Calculated properties

## Sr2LaTaO6 [C2/m], -3% biaxial strain in the (001) plane
r2SCAN results
calculated band gap: 3.97 eV